First-principles data

AsSc4Te3 in No. 65, neutral vacancy on the Te sublattice (V_Te), Te-rich chemical potentials by r2SCAN meta-GGA -> defect formation energy 3.57 eV